Within transition-state theory on ωB97M-V//r²SCAN+rVV10, the reaction O-H* + HfCp2Me2 → O-Hf(C5H5)2Me* + CH4 (HfCp2Me2 = bis(cyclopentadienyl)dimethylhafnium) at a full inhibitor layer of acetic acid (bound by AcOH + OH* → C2H3O2* + H2O; 3.4 per nm²), less one molecule per cell, on amorphous SiO2 with 4.1 OH per nm² (1.45 nm² cell, gas at 10 Pa) (remark: not checked against measurements; one patch of a glass that a learned potential made; the slab has a lower form; with estimated vibrations) is found to have a Arrhenius activation energy of the reaction from the adsorbed state (250 °C) of 0.80 eV, a log10 of the rate constant of the reaction from the adsorbed state in s⁻¹ (250 °C) of 4.5, a log10 of the reverse rate constant in s⁻¹ (250 °C) of -9.0 and a log10 of the reaction probability per collision (250 °C) of -5.9.

a 3-atom W cluster on the bare m-HfO2(-111) surface (prior to any reaction with the substrate) was studied in rev-vdW-DF2 (remark: the same calculation in r2SCAN+rVV10 missed its lab check; rests on an intact structure that is metastable against reacting with the surface; the flat form isn't level), where its energy of the heaped or upright form less the flat-lying form equals 0.23 eV.

An O atom (bonded to 2 In and 1 Ga at 1.82 to 2.14 Å) in amorphous In-Ga oxide (In:Ga = 1:5) (defect-free, quenched sample 1) was studied in LAK on r²SCAN geometries (remark: such values missed their lab check; a learned potential made the glass), where its quadrupole coupling C_Q of ¹⁷O equals 2.93 MHz.

A surface Al atom (bonded to F and 3 O, and to C of the adsorbate; 1.4 Å below the adsorbate-free surface's top heavy atom) beside intact adsorbed AlEt3 on amorphous Al2O3 with a surface fluorine density of 7.2 nm⁻² (adsorbed at an areal density of 0.90/nm²) was studied in HSE06 ΔSCF on r²SCAN+rVV10 geometries (remark: its lab check passed, but had no case like this; one small patch, and a learned potential made the glass; the surface is metastable, as it has a lower form; partly dissociated, with a bond stretched by over 18%; a bond of the surface opens), where its core-level Al 2p3/2 binding-energy shift (relative to the substrate's own line) equals -0.34 eV.

Within rev-vdW-DF2, the C6H6 adsorbate on Ru(10-15) (remark: this method missed its lab check on binding energies) is found to have a harmonic free energy of adsorption at 10 Pa (200 °C) of -1.35 eV, a harmonic free energy of adsorption at 10 Pa (300 °C) of -1.10 eV and a harmonic free energy of adsorption at 10 Pa (400 °C) of -0.85 eV.

Within LAK on r²SCAN geometries, an In atom (neighbours O at 2.07, 2.08, 2.16 and 2.17 Å; nearest metal Zn at 3.09 Å; 1.92 Å from the defect) at an O vacancy (charge +1; the missing O was bonded to 2 In and 1 Ga; nearest metals Ga at 1.9 Å, In at 1.9 Å, In at 2.5 Å, Zn at 3.2 Å and In at 3.5 Å) in InGaZnO4 (amorphous, low density, 5.53 g/cm³) (remark: not checked against measurements; a learned potential made the glass; the isotropic part lacks core polarization; this form is never the stable one in HSE06) is found to have an isotropic ¹¹⁵In hyperfine coupling of 845 MHz, a principal ¹¹⁵In hyperfine value (smallest in size) of 786 MHz, a principal ¹¹⁵In hyperfine value (middle in size) of 790 MHz and a principal ¹¹⁵In hyperfine value (largest in size) of 959 MHz.

the gas-phase reaction [BMe2(SH)]2 → 2 BMe2(SH) was studied in PBE0-D3(BJ) (remark: not checked against measurements), where its dissociation enthalpy at 298 K equals 34.0 kJ/mol and its reaction entropy at 298 K and 1 bar equals 222 J/(mol K).

Within r²SCAN+rVV10//rev-vdW-DF2, the decomposition of surface-bound CHCHCHCH(CH)O to surface-bound CHCHCHCH(C)O and hydrogen adatom on Mo(111) (remark: the same calculation in rev-vdW-DF2 missed its lab check) is found to have an activation barrier from the adsorbed reactant of 0.23 eV.

gaseous SnH2(AsH3) (name: (arsine)dihydridotin) was studied in ωB97M-V without VV10//ωB97X-D3(BJ) (remark: not checked against measurements), where its mean static electronic polarizability equals 13.2 Å³.

A C atom (in C2H5S; bonded to 3 H and C) of the adsorbed product of the step OH* + EtSH → SEt* + H2O on ZrO2(-111) (monoclinic, hydroxylated, bridging OH at 4.5 nm⁻²) (adsorbed at an areal density of 0.75/nm²) was studied in r²SCAN ΔSCF on r²SCAN+rVV10 geometries (remark: not checked against measurements; the product may have lower forms), where its core-level C 1s binding-energy shift (relative to C bonded to 3 H and C in gaseous EtSH) equals -1.69 eV, its initial-state part of the C 1s shift (relative to C bonded to 3 H and C in gaseous EtSH) equals -0.30 eV and its final-state (screening) part of the C 1s shift (relative to C bonded to 3 H and C in gaseous EtSH) equals -1.39 eV.

F2 on TiN(111) terminated by a complete O layer in the following N positions, with H on one third of the O (coverage 1.08 per nm², reacted: split into 2 × F (on Ti), 1 F-F bond opened) was studied in rev-vdW-DF2 (remark: an idealized termination), where its shortest bond from adsorbate F to surface Ti equals 1.81 Å.

An O vacancy holding two H (charge +1; as H2; the missing O was bonded to 4 Ga; nearest metals Ga at 1.9 Å, Ga at 2.2 Å, Ga at 2.3 Å, Ga at 2.3 Å and Ga at 3.3 Å) in a-InGaO (In:Ga = 1:2) was studied in HSE06 on r²SCAN geometries (remark: not checked against measurements; a learned potential made the glass; this form is never the stable one in HSE06), where its standard deviation of the whole ESR pattern from In, Ga and H hyperfine splittings equals 71.6 mT, its standard deviation of the whole ESR pattern from In, Ga and H hyperfine splittings (without the nucleus that adds most) equals 13.5 mT and its participation ratio of the spin (as a share of a cell of about 180 atoms) equals 0.039.

The reaction NH2* + tBuCOOH → O2CtBu* + NH3 (tBuCOOH = pivalic acid) on amorphous Si3N4 with 4.3×10¹⁴ cm⁻² NH2 and 4.3×10¹⁴ cm⁻² NH (surface cell area 1.16 nm², p = 10 Pa) was studied in transition-state theory on optB88-vdW//r²SCAN+rVV10 (remark: r2SCAN+rVV10 missed its lab check on sticking probabilities; its edge-sharing tetrahedra may be unusually reactive; one patch of a glass that a learned potential made; the slab has a lower form), where its log10 of the net rate per site in s⁻¹, ignoring competing reactions (150 °C) equals 2.9, its log10 of the net rate per site in s⁻¹, ignoring competing reactions (250 °C) equals 2.3, its log10 of the net rate per site in s⁻¹, ignoring competing reactions (350 °C) equals 1.9 and its log10 of the net rate per site in s⁻¹, ignoring competing reactions (450 °C) equals 1.6.

Within ωB97M-V//ωB97X-D3(BJ), the gas-phase dissociative electron attachment e⁻ + Ir(MeCp)(CO) → Ir(CO) + MeCp⁻ (remark: not checked against measurements; a ground state's spin is unsure) is found to have a thermochemical threshold energy at 0 K of 1.56 eV.

Within RPBE//rev-vdW-DF2, CHC* → C2* + H* on Si-precovered Co/Si-terminated CoSi(100) (13.7 Si/nm²) (cell cross-section 1.17 nm^2) (remark: the surface itself rearranges; the layer rearranges into a higher form than its reference, and a lower one may exist) is found to have a reverse activation barrier from the separately adsorbed products of 1.31 eV.

The etch step (*Si)2(*SiH)SiH + HF(g) → (*Si)2(*SiH)SiF + H2(g) (HF replacing H) on Si(100)(2×1)-H, one H atop each dimer atom (1.18 nm^2 surface supercell) was studied in transition-state theory on rev-vdW-DF2//r²SCAN+rVV10 (remark: r2SCAN+rVV10 missed its lab check on barriers), where its log10 of the rate of crossing the barrier in s⁻¹ (from the gas at 1 Torr, per free site, 25 °C) equals -13.6, its log10 of the rate of crossing the barrier in s⁻¹ (from the gas at 1 Torr, per free site, 250 °C) equals -6.3, its log10 of the rate of crossing the barrier in s⁻¹ (from the gas at 1 Torr, per free site, 600 °C) equals -2.4, its log10 of the rate constant of crossing the barrier in s⁻¹ (from the adsorbed state, 25 °C) equals -7.3 and its log10 of the rate constant of crossing the barrier in s⁻¹ (from the adsorbed state, 250 °C) equals 1.0.

an adlayer of C6H6 on Si-terminated C49-TiSi2(021) (axes a < c < b) (1.9 nm² cell) was studied in RPBE//rev-vdW-DF2 (remark: not checked against measurements), where its mean adsorption energy per adsorbate (negative if bound) (0.5 per nm²) equals 0.18 eV, its mean adsorption energy per adsorbate (negative if bound) (1.1 per nm²) equals 0.18 eV, its mean adsorption energy per adsorbate (negative if bound) (1.6 per nm²) equals 0.20 eV and its mean adsorption energy per adsorbate (negative if bound) (2.1 per nm²) equals 0.20 eV.

one F atom replacing one O atom in amorphous In-Ga-Zn oxide (In:Ga:Zn atomic ratio 1:3:2) (O site originally coordinated by Ga (1.89 Å) and three Zn (1.99, 1.99 and 2.00 Å)) was studied in r²SCAN (remark: a learned potential made the glass; not checked against measurements; one site in one model; the ion has left its site, so it's more like an interstitial near a neutral vacancy; includes a lasting rearrangement of the glass), where its transition level below conduction band (+1/-1) equals -0.82 eV.

Within DD-RSH-CAM, a Pd(Ge) center in alpha-germanium monotelluride in #160 (remark: this charge state isn't settled) is found to have a distance from the Pd atom to its nearest neighbour, Te (charge -1) of 2.76 Å, a displacement of the Pd atom from the lattice site (charge -1) of 0.10 Å, a distance from the Pd atom to its nearest neighbour, Te (charge -2) of 2.80 Å and a displacement of the Pd atom from the lattice site (charge -2) of 0.12 Å.

Within HSE06 + one-dimensional multiphonon theory, a Pd(Ga) center in alpha-gallium(III) nitride (total spin moment of 3 μB in the 0 charge state and 2 μB in the -1 charge state) (remark: other routes probably dominate; such values missed their lab check badly, and real capture can be far faster) is found to have a direct multiphonon capture cross-section at 300 K (hole capture at charge -1) of 3.4e-23 cm², a direct multiphonon capture cross-section at 150 K (hole capture at charge -1) of 1.3e-23 cm², a direct multiphonon capture cross-section at 450 K (hole capture at charge -1) of 2e-22 cm², a direct multiphonon capture coefficient at 300 K (hole capture at charge -1) of 3.5e-16 cm³/s and an activation energy of the capture cross-section near 300 K (hole capture at charge -1) of 0.08 eV.

Within B2GP-PLYP-D3(BJ)//ωB97X-D3(BJ), the gas-phase dissociative electron attachment e⁻ + Si(iBu)Cl2 → Si(iBu)Cl + Cl⁻ (remark: not checked against measurements) is found to have a thermochemical threshold energy at 0 K of -0.09 eV.

Within PBEsol, polar o-ZrO2 with 6.25% of the cations replaced by Si ((111) film, +1% epitaxial strain, one Zr30Si2O64 SQS supercell) (remark: not checked against measurements; the polar phase is strongly distorted) is found to have a lattice constant a of 5.283 Å, a lattice constant b of 5.070 Å and a lattice constant c of 5.051 Å.

cobalt on Al sites in the RuAl(110) / Ti-terminated TiN(111) coincidence interface (one solute per 1.64 nm² of interface, lattice-matched at 13:21 surface cells with a 11.3° twist, mismatch strain of 1.7% and -1.2% taken up by TiN) was studied in RPBE (remark: the same calculation in r2SCAN missed its lab check; an idealized interface, with no sites tried inside the TiN; the conductor would break within itself first), where its Rice-Wang change in the work of separation per solute atom (negative if embrittling) (solute on the TiN fracture surface) equals 2.07 eV.